Simulation summary

crystal, symmetry, case, functional, remark, result, expt.
L10 TiGa, "P4/mmm, no. 123", -, PBE, -, lattice constant a 2.816 Å; lattice constant c 3.976 Å; density 6.191 g/cm³; mean distance to the nearest neighbour 2.814 Å, -
orthorhombic intermetallic Ti2W5, "Fmmm, no. 69", -, PBEsol, -, formation energy 0.0 eV/atom, -
trigonal intermetallic CoAl2, "P-3m1, no. 164", -, PBE, -, magnetic moment 0.2 μB/atom, -
FeGa2Te4, P-42m, -, MACE-MPA-0 (machine-learned potential), -, elastic constant C44 24.97 GPa; Poisson's ratio (Hill average) 0.277; longitudinal speed of sound in a polycrystal 3.283 km/s; transverse speed of sound in a polycrystal 1.824 km/s; elastic Debye temperature 192.1 K, -
rhombohedral Hf3Ge3N8, "R3, no. 146", -, PBEsol, -, formation energy -0.8 eV/atom, -
rhombohedral GeZnSi2O6, "R3, no. 146", -, mBJ, -, computed smallest direct gap 5.399 eV, -
orthorhombic sodium thorium copper sulfide (NaThCuS3), "Cmcm, no. 63", -, r2SCAN+D4+SOC, -, electron effective mass 1.13 m_e, -
trigonal ruthenium cobalt nickel silicide (RuCoNiSi6), "P3m1, no. 156", -, PET-OMat-S (machine-learned potential), without LO-TO splitting, highest zone-center phonon 361 cm-1, -
trigonal CdZnSSe, "P3m1, no. 156", -, PET-OMAD-S (machine-learned potential), -, volume 23 Å³/atom, -
tetragonal iridium dioxide (IrO2), "P4_2/mnm, no. 136", -, PBE, -, density of states within about 0.2 eV of the Fermi level 0.489 states/eV per atom, -
hexagonal cadmium telluride, "P6_3mc, no. 186", +1.5% uniaxial strain along [1-100], PET-OMat-S+D3(BJ) (machine-learned potential), -, lowest optical phonon at the zone centre (negative if imaginary) 24.43 cm⁻¹, -
orthorhombic AlB3N4, "Amm2, no. 38", at 2 GPa, GFN1-xTB (tight binding), -, volume 10 Å³/atom, -
rhombohedral Ge2BiSb3Te8, "R3m, no. 160", "+1% biaxial strain in the (0001) plane, other dimensions held", PBE, -, mean distance to the nearest neighbour 3.040 Å; shortest distance from Bi to its first shell of neighbours 3.094 Å; longest distance from Bi to its first shell of neighbours 3.373 Å, -
trigonal strontium hafnium titanium oxide (Sr3HfTi2O9), "P-3m1, no. 164", -, PBEsol, without LO-TO splitting, highest zone-center phonon 856 cm-1, -
AlN, P63/mmc, -, BLYP, -, bulk modulus 218 GPa, "AlN (P63mc): bulk modulus = 201 GPa (ceramic, hot pressed, 1% porosity)"
InGaN2, P3m1, -, PET-OMat-S+D3(BJ) (machine-learned potential), -, elastic constant C44 65.06 GPa; Poisson's ratio (Hill average) 0.273; Vickers hardness (empirical estimate) 11.57 GPa; longitudinal speed of sound in a polycrystal 6.153 km/s; transverse speed of sound in a polycrystal 3.438 km/s; elastic Debye temperature 477.2 K, -
monoclinic intermetallic NbVW2, "P2/m, no. 10", -, PBE, -, density of states within about 0.2 eV of the Fermi level 0.786 states/eV per atom, -
cubic perovskite lead titanium oxide, -, -, HSE06, -, computed band gap 2.7 eV, -
rhombohedral Al5P3As2, "R3m, no. 160", -, PBE, -, hole mass (harmonic mean over directions) 0.346 m_e, -
niobium diselenide (NbSe2), -, "two-dimensional structure, +1.5% uniaxial strain in its plane, at right angles to a shortest lattice vector", PBE, -, work function 5.5 eV, -
GeSiCSn, P3m1, -, r²SCAN, -, volume 19 Å³/atom, -
1T-chromium disulfide, -, -1.2% uniaxial strain along [1-100], LDA, -, density of states within about 0.2 eV of the Fermi level 0.689 states/eV per atom; mean Fermi velocity 2.604 10⁵ m/s; spin polarisation near the Fermi level 82.37 %; largest spin moment on one atom 2.148 μB, -
hexagonal intermetallic LiMgPt4, "P-6, no. 174", +3.6% biaxial strain in the (0001) plane, PBE, -, computed band gap 0.0 eV, -
trigonal Mo4SSe5Te2, "P3m1, no. 156", P3m1 order with 4% unlike pairs, PBE+D3(BJ), -, computed smallest direct gap 0.640 eV, -
RhCu3, R-3m, -, PBE, -, density of states within about 0.2 eV of the Fermi level 0.716 states/eV per atom; mean Fermi velocity 4.093 10⁵ m/s, -
monoclinic chromium platinum cobalt oxide (CrPt2CoO4), "C2/m, no. 12", "+1.5% biaxial strain in the (001) plane, other dimensions held", SevenNet-0 (machine-learned potential), doubtful: it relaxed to a cell whose proportions differ from the given one's by over 8%, "energy relative to the unstrained cell 7.294 meV/atom; mean in-plane stress, positive in tension 6.421 GPa", -
orthorhombic hafnium germanate (HfGeO4), "Cmmm, no. 65", "+3% biaxial strain in the (001) plane, other dimensions held", LDA, without LO-TO splitting, highest zone-center phonon 744 cm-1, -
cubic AlB3P4, "P-43m, no. 215", -, PBEsol, doubtful, static dielectric constant 10, -
rhombohedral intermetallic Mn2Co4GaSn, "R-3m, no. 166", -, PBEsol, -, volume 12 Å³/atom, -
tetragonal hafnium zirconium oxide (HfZr3O8), "I-42m, no. 121", -, PBE, -, energy relative to the P-4m2 order -0.134 meV/atom, -
nickeline (nickel arsenide), -, -, PBEsol, -, lattice constant a 3.601 Å; lattice constant c 4.946 Å; density 7.989 g/cm³; mean distance to the nearest neighbour 2.419 Å; shortest distance from Ni to its first shell of neighbours 2.419 Å; longest distance from Ni to its first shell of neighbours 2.473 Å, "a = 3.61, c = 5.03 Å (NiAs type, composition may deviate from nominal), density = 7.78 g/cm³ (nickeline, specific gravity)"
TiO2, P3121, -, rigid-ion Morse (force field), -, bulk modulus 89 GPa, "TiO2 (rutile, P42/mnm): bulk modulus = 215 GPa"